Calculated properties

[BEEF-vdW] Co₂Pt, slab model of the (110) surface, about 7 Å thick ({100} on the underlying cubic axes), with Fe for the outermost Co: magnetic moment = 1.69 μB/atom
[BEEF-vdW] RbCuF₃ (rubidium copper trifluoride) [P4/mbm], neutral Rbᵢ, 30-atom cell, from the pure elements (remark: doubtful: it includes the strain energy of another functional's geometry): defect formation energy = 2.47 eV
[HSE] MnFeAl₂ (100) surface [I4̄m2], 5.4 Å film (remark: doubtful: it includes the strain energy of another functional's geometry): surface energy = 1.61 J/m^2
[GGA-PBEsol] Nb₂GaN (101̄0) surface [P6₃/mmc], 10.8 Å film: mean density of states in a window of roughly ±0.2 eV centred on E_F = 0.550 states/eV per atom